DFT results

Compound  Case  Method  Remark  Mean d(N-Hf) of the bonds to the surface [Å]  Mean Bader (QTAIM) charge of a molecule's largest adsorbed fragment [e]  Supercell dipole moment change from the uninhibited surface, positive when the positive end points to the vacuum [e Å]
non-crystalline HfO₂ with an areal fluorine density of 6.7 atoms nm⁻²  full inhibitor layer of aniline (bound by aniline → aniline*), 1.19 nm² surface unit cell, packing density 3.3 molecules/nm²  r2SCAN+rVV10  one patch of a glass that a learned potential made; the slab has a lower form  2.47  0.08  1.24